crystal  system  functional  remark  result
clean tungsten (110) surface  reaction [C2H5O]* + HfCl4 → Cl* + [C2H5O]HfCl3 at a full inhibitor layer of ethanol (bound by EtOH → C2H5O* + ½ H2; 6.7 per nm²), lateral cell area: 1.48 nm²  r2SCAN+rVV10  an unconfirmed saddle  reacting Hf-O distance at the transition state 2.78 Å; reacting Hf-Cl distance at the transition state 2.39 Å; reacting Cl-W distance at the transition state 4.03 Å
amorphous SiO2 with 4.1 OH per nm²  reaction [C2H3O2]* + Hf(OtBu)4 → OtBu* + [C2H3O2]Hf(OtBu)3 (Hf(OtBu)4 = tetrakis(tert-butoxo)hafnium) at a full inhibitor layer of acetic acid (bound by AcOH + OH* → C2H3O2* + H2O; 3.4 per nm²), 1.45 nm² cell  r2SCAN+rVV10  an unconfirmed saddle; one patch of a glass that a learned potential made; the slab has a lower form  shorter of the two Hf-O distances involved in the reaction at the transition state 2.52 Å; longer reacting Hf–O bond distance at the saddle point 3.70 Å; shorter of the two O-Si distances involved in the reaction at the transition state 1.66 Å; longer reacting O–Si bond distance at the saddle point 2.42 Å
a-Si3N4 with an areal density of 4.3 per nm² for NH2 and 4.3 per nm² for NH  reaction [CHO2]* + HfCl4 → Cl* + [CHO2]HfCl3 at a full inhibitor layer of HCOOH (bound by HCOOH + NH2* → CHO2* + NH3; 4.3 per nm²), less one molecule per cell,, lateral cell area: 1.16 nm²  r2SCAN+rVV10  an unconfirmed saddle; one patch of a glass that a learned potential made; the slab has a lower form  reacting Hf-O distance at the transition state 2.25 Å; reacting Cl-Si distance at the transition state 2.39 Å; reacting Hf-Cl distance at the transition state 2.55 Å; reacting O-Si distance at the transition state 2.75 Å
clean ruthenium (0001) surface  reaction Hf(OtBu)4 → Hf(OtBu)3* + OtBu* (Hf(OtBu)4 = tetrakis(tert-butoxo)hafnium) at a full inhibitor layer of butanal (bound by butanal → C4H7O* + ½ H2; 3.8 per nm²), lateral cell area: 1.57 nm²  r2SCAN+rVV10  the inhibitors move aside, over an unknown barrier  reacting Hf-O distance at the transition state 2.83 Å; reacting O-Ru distance at the transition state 2.51 Å